## Cr5NiS8 in P-1, (100) surface, 10.1 Å film
PBEsol results
remark: not the ground state
surface energy σ: 0.34 J/m2

## MnCoY2O6 (010) surface in No. 14, 5.6 Å thick layer
r²SCAN results
surface energy σ: 1.45 J/m2